Computed values

| crystal | symmetry | case | theory | remark | RPA-calculated energy liberated on incorporation of N2 [eV per molecule] |
|---|---|---|---|---|---|
| MnCoAs | Pnma | reaction: uptake_N2 | the RPA on a reaction (on r²SCAN's orbitals, with some energies from r²SCAN) | from its rivals | 0.51 |